1T-platinum ditelluride, neutral vacant tellurium site (Va(Te)), cell size N_atoms = 27
functional: PBE+D3(BJ)
D(E) averaged from about 0.4 eV below to about 0.4 eV above EF: 0.418 states/eV per atom

cubic CrAu₃ in Pm-3m, (111) slab, 9.3 Å thick film
functional: r2SCAN meta-GGA
DOS spin polarization near EF: 10.94 %
largest local magnetic moment (spin contribution): 4.083 Bohr magnetons